| Crystal | Space group | Theory | B0 [GPa] |
|---|---|---|---|
| Sc₂GaAlO₆ | R3, No. 146 | MACE-MPA-0 (machine-learned potential) | 183 |